DFT results

Within optB88-vdW, TiGa₃O₆ [R3] is found to have a net spin moment of 0.10 μB per atom.
Within vdW-DF2, the (100) face of Nb₃Al₈ [C2/m] (film thickness 13.8 Å) (remark: doubtful: it includes the strain energy of another functional's geometry) is found to have a γ_surf of 1.59 J/m^2.